formula  space group  case  functional  shortest Pd–Pd distance [Å]
orthorhombic PdMg₇C₄  #71  dopants on nearby sites  DFT-r2SCAN  2.583
orthorhombic Ga₄Mn₄PdCo₇  #71  dopants on nearby sites  DFT-PBEsol  2.853